Computed values

trigonal ordered Cd₀.₅Zn₀.₅Se in P3m1, No. 156 by r²SCAN+D3(BJ) (remark: doubtful: it includes the strain energy of another functional's geometry) => relative total energy (Pmc21 phase taken as zero) 19.04 meV/atom